First-principles data

When CaPt₃O₆ (Immm) is calculated with r²SCAN, the volume is 11.3 Å³/atom.
We ran HSE06 on Ba₂InHO₃ (P4/nmm) and found that its calculated least direct gap is 4.01 eV, its density is 5.92 g/cm³ and its energy above competing phases is 72 meV/atom.
We ran PBEsol on Cu₃H₂ (R-3c) and found that its logarithmic mean energy of the phonons that couple is 36.2 meV, its London penetration depth without defects is 45 nm, its coherence length without defects is 37 nm, its spread of the superconducting gap over the Fermi surface is 56 % and its product of λ and the phonons' mean square energy is 3130 meV².
We ran r²SCAN on Mo₂Al₂GeSi (P4mm) and found that its shear modulus is 80 GPa and its Young's modulus is 208 GPa.